rocksalt cadmium selenide | r²SCAN+rVV10 | formation energy: -0.67 eV/atom [expt.: CdSe (α, P63mc): formation enthalpy -139 kJ/mol, or -0.7203 eV/atom (298.15 K, from vapour pressure at 813-1013 K, Knudsen effusion)]
Be2 Cu1 Ga1 Se4 [I-4] | DFT (r2SCAN) | volume: 19.3 Å³/atom
Ag2 Cu1 F4 O3 S1 [P1] | DFT (r2SCAN) | volume: 13.8 Å³/atom
S1 Te2 [Pm] | r²SCAN+rVV10 | volume: 31.0 Å³/atom
CuAu2O4 [Cmmm] | DFT (r2SCAN) | density: 8.66 g/cm³ | cohesive energy: 3.42 eV/atom
Hg5 O54 W18 [P31m] | G0W0 with the Bethe-Salpeter equation (from r²SCAN) | computed optical gap by G0W0 and the Bethe-Salpeter equation: 1.87 eV | computed binding energy of the exciton that the optical gap counts: 0.25 eV
N1 O2 Zr6(011) surface [Pnnm] | DFT (r2SCAN) | work function: 3.01 eV
Au3 Ba1 Ga1 S4 [C222_1] | DFT (r2SCAN) | volume: 25.4 Å³/atom
N2 Ta1 Ti2 [I4/mmm] | DFT (r2SCAN) | formation energy: -1.51 eV/atom
C1 Cs4 I3 N1(010) surface [Cm] | DFT (r2SCAN) | ionization potential: 5.35 eV
wurtzite-stannite Cu2MgSiS4 | hybrid DFT (HSE06) | computed band gap: 3.07 eV [expt.: band gap 3.2 eV (orthorhombic)]
LaCoGe2 [Cmcm], (110) surface | DFT (r2SCAN) | work function: 3.03 eV
molybdenum monosulfide [Pm] | r²SCAN+rVV10 | volume: 17.2 Å³/atom
Pt2IrO6 [Pbcn] | DFT (r2SCAN) | formation energy: -0.68 eV/atom
Bi1 Ga1 Mn2 [P4/nmm] | DFT (r2SCAN) | volume: 20.4 Å³/atom
Mn3PdF8 [Cmmm] | r²SCAN+U | volume: 13.4 Å³/atom
Ni1 Pd6 Se4 [P2_12_12], double counting: fixed, bands: pbesol, kelvin: 600 | PBEsol+DMFT at 600 K with a fixed double counting | magnetic ions' share of the states at the poorer edge of the gap by DMFT, taken as 0 if there is no gap or a wide band sets it: 0.00 %
Al1 N5 Zr3 [Amm2] | DFT (r2SCAN) | formation energy: -1.69 eV/atom
Cr1 La1 S3 [Pnma] | hybrid DFT (HSE06) | computed least direct gap: 1.06 eV
Ir1 O5 W1 [Pnna] | r²SCAN+rVV10 | density: 9.75 g/cm³ | energy above competing phases: 161 meV/atom | cohesive energy: 5.91 eV/atom | states at Fermi level: 0.32 per eV per atom
Nb2 S5 [P2_1/m] | r²SCAN+rVV10 | largest atomic moment: 0.42 μB | magnetisation: 0.00 T | size of the spin polarisation at Fermi level: 2 % | lead of parallel spins over the best other order: -7 meV per magnetic atom
Hf1 Nb2 O5 [P-1] | DFT (r2SCAN) | density: 6.56 g/cm³ | energy above competing phases: 49 meV/atom | cohesive energy: 7.17 eV/atom
MnRuO3 [R-3] | r²SCAN+U | shear modulus: 20 GPa | Young's modulus: 56 GPa
Mg1 P4 Pd5 [Pmm2] | r²SCAN+rVV10 | formation energy: -0.42 eV/atom
Fe1 Mn6 [I4/mmm] | DFT (r2SCAN) | shear modulus: 52 GPa | Young's modulus: 129 GPa
CrHfN [P4/nmm] | DFT (r2SCAN) | formation energy: -1.21 eV/atom
Ni1 Sb5 V3 [C2/m] | r²SCAN+rVV10 | computed band gap: 0.00 eV
MgSiO3 [P21] | DFT (r2SCAN) | density: 2.45 g/cm³ | energy above competing phases: 128 meV/atom | cohesive energy: 5.92 eV/atom [expt.: MgSiO3 (enstatite, Pbca): density 3.25 g/cm³]
Fe4 Ni1 Rh1 [P4/mmm] | DFT (r2SCAN) | volume: 12.2 Å³/atom
gamma-dicalcium silicate(011) surface | DFT (r2SCAN) | surface energy: 1.22 J/m2
Ag2 Ca1 O5 Y2 [Immm] | DFT (r2SCAN) | magnetic moment: 0.00 μB/atom
Bi2IrO7 [Cmmm] | r²SCAN+rVV10 | density: 8.24 g/cm³ | energy above competing phases: 184 meV/atom | cohesive energy: 4.10 eV/atom | states at Fermi level: 0.25 per eV per atom